Simulation summary

monazite-type terbium orthophosphate by r2SCAN+rVV10 (remark: 4f moments left out) → net magnetic moment μ 0.00 μB per atom
YBe3 (space group R-3m) by DFT (r2SCAN) → net magnetic moment μ 0.00 μB per atom
ZrNbNi6 (space group Pmm2) by DFT (r2SCAN) → net magnetic moment μ 0.00 μB per atom
Te2Se (space group P63mc) by r2SCAN+rVV10 → net magnetic moment μ 0.00 μB per atom
Ca5Lu4Ge10 (space group Cmmm) by DFT (r2SCAN) → net magnetic moment μ 0.00 μB per atom
SnGe₂ (space group Imm2) by DFT (r2SCAN) → net magnetic moment μ 0.00 μB per atom
LiCuSb (space group F4̄3m) by DFT (r2SCAN) → net magnetic moment μ 0.00 μB per atom
Cu₅Sc₃In₂O₁₀ (space group C222₁) by DFT (r2SCAN) → net magnetic moment μ 0.00 μB per atom
AlTi₁₅O₃₂ (space group Cm) by r2SCAN+U (remark: the magnetic order is undecided) → net magnetic moment μ 0.02 μB per atom
ScH₂I (space group P3̄m1) by DFT (r2SCAN) → net magnetic moment μ 0.00 μB per atom
Ca₂IrN (space group Cmcm) by DFT (LDA) → net magnetic moment μ 0.00 μB per atom
NaCa₅Cr₄Si₅O₂₀(AsO₄) (space group I4̄c2) by r2SCAN+U → net magnetic moment μ 0.00 μB per atom